formula  symmetry  theory  bulk elastic modulus [GPa]
Lu4Te5  #87  DFT (r2SCAN)  52